DFT results

We ran MACE-MPA-0 (machine-learned potential) on hexagonal Ru3LaAs2 (P6/mmm, No. 191) ((0001) in-plane biaxial strain of +0.8%) and found that its average volume per atom is 18.0 Å³/atom.
When orthorhombic VCoBa2O6 (Pmm2, No. 25) is calculated with r²SCAN (remark: doubtful: it includes the strain energy of another functional's geometry), the formation enthalpy is -2.52 eV/atom.
When hexagonal SiGa (P6_3mc, No. 186) (pressurized to 2 GPa) is calculated with PET-OMAD-S (machine-learned potential), the average volume per atom is 20.3 Å³/atom.
We ran SCAN on MnTe (Fm-3m) (remark: not the ground state) and found that its total magnetic moment per atom is 2.36 Bohr magnetons per atom.
When Ge5Si9 (R3m) (-1.5% uniaxial strain along [0001]) is calculated with GFN1-xTB (tight binding) (remark: doubtful: the gap is so narrow that the bands may be inverted), the m_h* (harmonic average over directions) is 0.215 m_0.
When a nanosheet of MoWSe3Te (uniaxial strain of +1.5% parallel to the shortest primitive vector, no Poisson relaxation) is calculated with GGA-PBEsol (remark: doubtful), the ionization potential (IP) is 5.35 eV.
We ran GGA-PBE on CdHgSTe (P3m1) and found that its formation enthalpy is -0.31 eV/atom.
When orthorhombic Bi2Ag2Au (Cmce, No. 64) is calculated with GGA-PBE, the computed E_gap is 0.00 eV.
We ran PET-MAD-S 1.6 (machine-learned potential) on WS3 (Pm-3m) and found that its lowest zone-centre optic mode frequency (negative when imaginary) is -54.06 cm^-1.
We ran GGA-PBEsol on orthorhombic NiPtCoFe (Pmmm, No. 47) ((010) in-plane biaxial strain of +2.4%) and found that its longest Co–neighbour distance in the first coordination sphere is 2.632 Å and its strain along the (010) plane normal is -2.906 %.
When a nanosheet of SnVSe4 (+1.5% in-plane biaxial strain) is calculated with optB86b-vdW, the density of states within about 0.2 eV of the Fermi energy is 0.505 states/eV per atom, the spin polarisation near the Fermi level is 57.02 % and the max. atomic spin moment m_s is 0.925 Bohr magnetons.
We ran MACE-MPA-0 (machine-learned potential) on hexagonal GaIn2AlO6 (P-6m2, No. 187) and found that its incompressibility is 168 GPa.